DFT results

## (0001) surface of β-Si3N4 covered with NH2 (6.0 nm⁻²) and NH (6.0 nm⁻²), reaction N-H* + SnCl4 → N-SnCl3* + HCl (first ligand exchange), in-plane supercell area of 1.50 nm²
r2SCAN+rVV10 results
newly formed Sn–N bond distance in the final state: 1.97 Å